First-principles data

| formula | case | theory | remark | result |
|---|---|---|---|---|
| the gas-phase dissociation CF3CH2CHF2 → CF3CH2CHF + F | parent molecule: 1,1,1,3,3-pentafluoropropane | PBE0-D3(BJ)//ωB97X-D3(BJ) | not checked against measurements | bond dissociation energy D_0 4.94 eV |
| gas-phase DEA pathway from CH2NH2 to the fragment anion CH2⁻ and its neutral counterpart NH2 | parent molecule: aminomethyl radical | ωB97M-V//ωB97X-D3(BJ) | not checked against measurements | 0 K thermochemical limit for the reaction 3.75 eV |
| interstitially incorporated Al in amorphous Na2Si2O5 | averaged over the lowest-energy site in each cell | PBEsol on r2SCAN geometries | not checked against measurements; a learned potential made the glass; charge or spin leaves the guest in some cells; a charge between them is left out, as it didn't stay on the guest | transition level (+3/+1) above E_v 2.74 eV |
| amorphous TiO2 with 4.1×10¹⁴ OH/cm² | dicarbonyl(cyclopentadienyl)(ethyl)ruthenium adsorbed, supercell area of 1.46 nm² | r2SCAN+rVV10 | one patch of a glass that a learned potential made | supercell dipole moment change due to adsorption, positive when the positive end points to the vacuum 0.12 e Å; ΔE_ZPE of adsorption 0.02 eV; adsorption entropy from harmonic vibrational frequencies at 250 °C and 1 bar -192 J/(mol K) |